| Formula | Symmetry | Theory | Formation energy per atom [eV atom⁻¹] |
|---|---|---|---|
| Sr2Au2SbP | P-6m2 | r²SCAN+rVV10 | -1.0 |
| low-temperature Ru2Ge3 | - | DFT-r2SCAN | -0.3 |
| RbZnPO4 | P21 | DFT-r2SCAN | -2.3 |
| Ba2Au4In3Sb | P-4m2 | DFT-r2SCAN | -0.6 |